Computed values

r2SCAN+rVV10 predicts that Sc3ZrN4 (Cmmm) (face: (2 0 1)) has a surface energy of the most stable (201) termination of 1.68 J/m² and an electron work function ϕ of the (201) facet in its energetically favoured termination of 2.33 eV.